First-principles data

Calculations on BaSr2RuSb2O6 (P3m1, trigonal) with PBEsol+DMFT yield a largest lasting magnetic moment of any d shell in the paramagnetic regime of 0.051 Bohr magnetons, a largest instantaneous d-shell moment m_inst of 1.016 Bohr magnetons and a QP mass enhancement of 1.039.

Calculations on the P_As× defect (site 2 of 3) in In6N2PAs3 (P1, triclinic) (24-atom cell, chemical potentials of the pure elements) with PBEsol+D3(BJ) (remark: doubtful: it includes the strain energy of another functional's geometry) yield a defect formation enthalpy ΔHf of 0.05 eV.